DFT results

Calculations on the (11-20) surface of IrCo2AgAl4 [R-3m] (8.4 Å film) with r²SCAN yield a calculated band gap of 0.0 eV. Measurements on undoped Pb3O4 (red lead, P42/mbc) find a band gap of 2.25 eV. Calculations on Zn substituting for Pb (site 2 of 2) in Pb3O4 [Pbam] (1 in 12) with r²SCAN yield a calculated widest gap near the Fermi level of 1.532 eV and a calculated gap between filled and empty levels of 1.532 eV. With LDA, we obtain for the (010) surface of AgGaTe2 [P21/c] (8.2 Å film) (remark: doubtful: it includes the strain energy of another functional's geometry) a surface energy of 0.4 J/m². Calculations on a neutral N vacancy (site 2 of 3) in Ti6N5 [C2/m] (33-atom cell, N-rich) with HSE (remark: doubtful: it includes the strain energy of another functional's geometry) yield a formation energy of 3.6 eV. With HSE12, we obtain for the (110) face of chalcopyrite zinc tin nitride [I4̄2d] (10.0 Å thick film) a calculated smallest direct gap of 1.789 eV. With GGA-PBEsol, we obtain for a (010)-oriented film of strontium iron tantalum oxide (Sr₂FeTaO₆) (~11 Å thick, outermost O replaced by S) a work function of 5.5 eV. Calculations on the (11-20) surface of YAuSi [P63mc] (10.6 Å film) with MVS yield a calculated band gap of 0.0 eV. Calculations on Hf2Zr2GaSi [C2] with GGA-PBEsol yield a calculated band gap of 0.0 eV. Calculations on Y₄AsTe₃ [I4/mmm] with HSE (remark: doubtful: it includes the strain energy of another functional's geometry) yield a formation energy of -1.6 eV per atom. Calculations on the (001) face of zirconium nickel phosphide (ZrNi₄P₂) [P4₂/mnm] (3.5 Å thick film) with r²SCAN+rVV10 yield a density of states within about 0.2 eV of the Fermi level of 0.779 states/eV per atom. Calculations on Sc₄SbTe₃S [Cm] with SG4 (remark: doubtful: it includes the strain energy of another functional's geometry) yield a formation energy of -1.3 eV per atom. With HSE, we obtain for the (100) face of Zn₅S₂Te₃ [I4̄m2] (8.2 Å thick film) an ionization potential of 5.7 eV.